| formula | symmetry | case | theory | remark | m_e* [m_e] | experiment |
|---|---|---|---|---|---|---|
| scheelite-type CaMoO₄ | - | sheared by +2.25% between the [110] and [001] axes | DFT-r2SCAN | - | 2.73 | - |
| 21R-SiC | - | sheared by +6.75% between the [11̄00] and [112̄0] axes | DFT-PBEsol | - | 0.40 | unstrained SiC (α, wurtzite, P63mc): electron mass = 0.6 m_e |
| rhombohedral Sc₅YGaN₇ | R3m | - | DFT-r2SCAN | - | 0.31 | - |
| trigonal Ge₃Cl₄Br₂ | P3̄m1 | using the Sn₃Cl₄Br₂ cell parameters | GLLB-SC | - | 0.75 | - |
| monoclinic Al₇P₆Sb | Cm | uniaxial strain ∥ [010]: -0.75% | BEEF-vdW | doubtful | 0.34 | - |
| trigonal ScAgMo₂O₈ | P3̄m1 | - | DFT-PBEsol | doubtful | 1.41 | - |
| rhombohedral LaCrO₃ | R3̄c | biaxially strained by +1.5% in the (101̄0) plane | mBJ | doubtful | 1.37 | - |
| tetragonal Sr₂NiWO₆ | I4/m | uniaxial strain ∥ [001]: +2% | mBJ | doubtful | 1.93 | - |
| cubic RbKZnTe | F4̄3m | using the RbKHgTe cell parameters | DFT-r2SCAN | - | 0.42 | - |
| 3C-AlN | - | sheared by +1.5% between the [110] and [001] axes | MGGAC | doubtful | 0.38 | - |
| ZnBi2PbO6 | R3 | - | DFT-PBEsol | - | 5.64 | - |
| C3Cl3N3 | C2/c | at 4 GPa | HSE06+D3 | - | 2.02 | - |